Calculated properties

baddeleyite-type HfO₂, carbon replacing hafnium (C(Hf)), neutral, C relaxed off-center, resembling a vacancy-interstitial pair
functional: DFT (PBEsol)
on-site force constant of C (softest direction): 21.5 eV/Å²
on-site force constant of C (intermediate direction): 61.2 eV/Å²
on-site force constant of C (stiffest direction): 75.9 eV/Å²

a-InGaZnO (In:Ga:Zn = 1:3:2), Zn atom (bonded to 5 O; to 4 O without the defect; 3.46 Å from the defect) at an O vacancy (charge +2; the missing O was bonded to 3 Ga; nearest metals Ga at 1.7 Å, Ga at 1.9 Å, Zn at 3.1 Å, Zn at 3.3 Å and Ga at 3.4 Å)
functional: DFT (r2SCAN)
remark: not checked against measurements; a learned potential made the glass; includes a lasting rearrangement of the glass; without the cell's charged background, about 0.2 eV higher per unit of positive charge; with the core hole its sign may differ
initial-state Zn 1s binding-energy shift (relative to its element's mean in the defect-free film): -0.22 eV
initial-state Zn 1s binding-energy shift (relative to the same atom without the defect): -0.16 eV

gaseous SnCl2(NEt2)⁻, singlet, anion of: dichloro(diethylamido)tin
functional: ωB97X-D3(BJ)
shortest Sn-Cl distance (center to ligand): 2.479 Å
longest Sn-Cl distance (center to ligand): 2.518 Å
Sn-N distance: 2.102 Å
Cl-Sn-Cl angle: 98 degrees
smallest Cl-Sn-N angle: 95 degrees
largest Cl-Sn-N angle: 96 degrees

pseudomorphic Re/TaC(100) with a clean substrate surface, coverage of 1 monolayer
functional: r2SCAN+rVV10
work function: 4.22 eV
shortest distance from the first layer to substrate C: 1.92 Å
Bader charge per atom of the first layer: -0.11 e
magnitude of the top layer's Hirshfeld spin moment per atom: 0.00 μB
top layer's d-band centre relative to the Fermi level: -0.48 eV